DFT results

At the r2SCAN level, Ga4AlP5 (I-4m2) shows an enthalpy of formation of -0.6 eV atom⁻¹.
At the MACE-MPA-0 (machine-learned potential) level, PdAuSn2 (P-3m1) shows an enthalpy of formation of -0.4 eV atom⁻¹.
According to r2SCAN, thallium tin lead sulfide (Tl₂SnPbS₃) (#8) has an enthalpy of formation of -0.5 eV atom⁻¹.
According to MACE-MPA-0 (machine-learned potential), GaInB₃As₅ (#8) has an enthalpy of formation of 0.1 eV atom⁻¹.
According to PBEsol, silver mercury indium telluride (AgHg₂InTe₄) (#121) has an enthalpy of formation of -0.2 eV atom⁻¹.
According to PBEsol, Ge3N2O3 (Cmcm) has an enthalpy of formation of -0.9 eV atom⁻¹.
According to HSE06, the Nb-W-Al compound NbWAl (#74) has an enthalpy of formation of -0.1 eV atom⁻¹.
At the TM level, Nb2Ta4Mo3 (P-3m1) (remark: doubtful: it includes the strain energy of another functional's geometry) shows an enthalpy of formation of -0.1 eV atom⁻¹.